DFT results

r²SCAN+rVV10 run on amorphous HfO2 with 6.7 OH per nm², reaction O-[C4H12NSi]* + Hf(NO3)4 → O-Hf(NO3)3* + [C4H12NSi]NO3 at a full inhibitor layer of bis(dimethylamino)dimethylsilane (bound by SiMe2(NMe2)2 + H* → SiC4H12N* + C2H7N; 1.7 per nm²), 1.19 nm² cell (remark: an unconfirmed saddle; one patch of a glass that a learned potential made) finished: shorter active Si-O distance in the transition state = 2.06 angstrom, d_long(Si-O) of the reacting pairs at the TS = 2.37 angstrom, shortest of the 3 reacting Hf–O distances at the transition state = 2.02 angstrom, TS Hf–O distance (reacting, longest of 3) = 2.40 angstrom
r²SCAN+rVV10 run on methylated amorphous SiO2 (a model of SiOCH), with 2.8 Si-CH3 and 1.4 OH per nm², dicobalt hexacarbonyl tert-butylacetylene adsorbed on a full inhibitor layer of (dimethylamino)trimethylsilane (bound by SiMe3(NMe2) + H* → SiC3H9* + C2H7N; 0.7 per nm²), 1.45 nm² cell (remark: not checked against measurements; one patch of a glass that a learned potential made; the slab may have a lower form) finished: molecular E_ads, negative for exothermic adsorption = -0.82 eV
transition-state theory on rev-vdW-DF2//r²SCAN+rVV10 run on bare W(110) slab, reaction HfCl4 → HfCl3* + Cl* at a full inhibitor layer of (3-aminopropyl)triethoxysilane (bound by APTES → SiC7H18NO2* + C2H5O*; 1.3 per nm²), less one molecule per cell,, 1.48 nm² cell, gas at 10 Pa (remark: not checked against measurements; with estimated vibrations) finished: Arrhenius activation energy of the reaction from the adsorbed state at 250 °C = 0.23 eV, common logarithm of the forward reaction rate coefficient (per second, from the adsorbed state) at 250 °C = 10.9, base-10 logarithm of the reverse rate coefficient in s⁻¹ at 250 °C = 12.0, lg(rf / s⁻¹) per site, reverse reaction excluded, T = 250 °C = 4.1
transition-state theory on r²SCAN+rVV10 run on bare TiN(100), reaction Mo(MeCp)(CO)2(NO) → O* + C8H7MoNO2* (Mo(MeCp)(CO)2(NO) = dicarbonyl(methylcyclopentadienyl)(nitrosyl)molybdenum) at a full inhibitor layer of acetylacetone (enol) (bound by Hacac → C5H7O2* + ½ H2; 3.4 per nm²), less one molecule per cell,, 1.78 nm² cell, gas at 10 Pa (remark: not checked against measurements; from a constrained structure, not a true saddle; the rate leaves out the wait in a deeper state, so may be far too fast; the top may be a constrained point on the way into the layer; with estimated vibrations) finished: Arrhenius activation energy of the reaction from the adsorbed state at 250 °C = 0.38 eV
r²SCAN+rVV10 run on amorphous MoO3 with 4.1 OH per nm² (a model of molybdenum's native oxide), carrying the product of O-H* + Ru(acac)2(CO)2 → O-Ru(acac)(CO)2* + Hacac, reaction Ru(acac)(CO)2* + H2 → RuH(CO)2* + Hacac, 1.46 nm² cell (remark: not checked against measurements; one patch of a glass that a learned potential made; the precursor's own reaction is doubtful) finished: energy of the adsorbed products relative to the separated reactants = -0.32 eV, reaction energy between isolated reactants and isolated products = 0.94 eV, product desorption energy = 1.26 eV
rev-vdW-DF2//r²SCAN+rVV10 run on ruthenium (0001) surface with an ordered (2×2) oxygen adlayer in hcp hollows at 1/4 monolayer coverage, reaction Ru(tmm)(CO)3 → C7H5O3Ru* + H* (by C-H scission, on the surface's metal atoms; Ru(tmm)(CO)3 = tricarbonyl(trimethylenemethane)ruthenium) at a full inhibitor layer of aniline (bound by aniline → C6H6N* + ½ H2; 4.0 per nm²), 1.76 nm² cell (remark: not checked against measurements; includes a rearrangement of the surface; the inhibitors move aside, over an unknown barrier) finished: energy of the adsorbed products relative to the separated reactants = 1.54 eV
transition-state theory on rev-vdW-DF2//r²SCAN+rVV10 run on bare Cu(111), reaction [C5HF6O2]* + Ru(tmm)(CO)3 → [C5HF6O2]Ru(tmm)(CO)2* + CO (Ru(tmm)(CO)3 = tricarbonyl(trimethylenemethane)ruthenium) at a full inhibitor layer of hexafluoroacetylacetone (enol) (bound by Hhfac → C5HO2F6* + ½ H2; 2.7 per nm²), 1.48 nm² cell, gas at 10 Pa (remark: not checked against measurements; an unconfirmed saddle; the separated products may be too high; with estimated vibrations) finished: log10 of the net rate per site in s⁻¹ at 150 °C, ignoring competing reactions = -25.4, log10 of the net rate per site in s⁻¹ at 250 °C, ignoring competing reactions = -20.7, log10 of the net rate per site in s⁻¹ at 350 °C, ignoring competing reactions = -17.5
transition-state theory on ωB97M-V//r²SCAN+rVV10 run on NH₂/NH-terminated amorphous Si₃N₄ (4.3 NH₂/nm², 4.3 NH/nm²), reaction [C2H3O2]* + MoCp2H2 → H* + [C2H3O2]MoH(C5H5)2 (MoCp2H2 = bis(cyclopentadienyl)dihydridomolybdenum) at a full inhibitor layer of acetic acid (bound by AcOH + NH2* → C2H3O2* + NH3; 4.3 per nm²), less one molecule per cell,, 1.16 nm² cell, gas at 10 Pa (remark: not checked against measurements; a higher saddle may lie on the way; an unconfirmed saddle; its edge-sharing tetrahedra may be unusually reactive; one patch of a glass that a learned potential made; the slab has a lower form; with estimated vibrations) finished: Arrhenius activation energy of the reaction from the adsorbed state at 250 °C = 3.13 eV, common logarithm of the forward reaction rate coefficient (per second, from the adsorbed state) at 250 °C = -18.6, base-10 logarithm of the reverse rate coefficient in s⁻¹ at 250 °C = -4.6, log10 of the reaction probability at 250 °C = -27.0
optB88-vdW//r²SCAN+rVV10 run on hydroxylated monoclinic ZrO2(-111), with 4.5 bridging OH per nm², carrying the product of O-H* + Mo(MeCp)(CO)2(NO) → O-Mo(CO)2(NO)* + MeCpH, reaction Mo(CO)2(NO)* + H2 → MoH(CO)2(NO)* + H* (with that H on an atom that held the fragment), 1.33 nm² cell (remark: not checked against measurements; the reference surface relaxed to a lower form) finished: reaction barrier from the adsorbed state = 0.60 eV, energy of the transition state with respect to the separated reactants = 0.52 eV, energy of the adsorbed products relative to the separated reactants = -0.71 eV
r²SCAN+rVV10 run on 0.50 ML O/Mo(110) in the (2×1) phase (3-fold hollow sites), RuO4 adsorbed, 1.12 nm² cell (remark: a bond of the adsorbed molecule is much longer than in the gas; includes a rearrangement of the surface) finished: minimum interatomic distance between Ru of the adsorbed molecule and Mo of the substrate surface = 2.78 angstrom
HSE06-D3(BJ)//r²SCAN+rVV10 run on hydroxylated rutile-type SnO₂(110) with 4.7 μ1-OH and 4.7 μ2-OH per nm², reaction O-H* + MoO2Cl2 → O-MoO2Cl* + HCl, 1.29 nm² cell (remark: r2SCAN+rVV10 missed its lab check on barriers; sensitive to the slab's thickness) finished: reaction barrier from the adsorbed state = 0.73 eV, energy of the transition state with respect to the separated reactants = -0.41 eV
rev-vdW-DF2//r²SCAN+rVV10 run on amorphous WO₃ with 4.1 OH/nm² (model of the native oxide on W), reaction O-H* + Ru(chd)(CO)3 → O-Ru(CO)3(chd·H)* (Ru(chd)(CO)3 = tricarbonyl(1,3-cyclohexadiene)ruthenium), 1.46 nm² cell (remark: not checked against measurements; one patch of a glass that a learned potential made) finished: energy of the adsorbed products relative to the separated reactants = -0.68 eV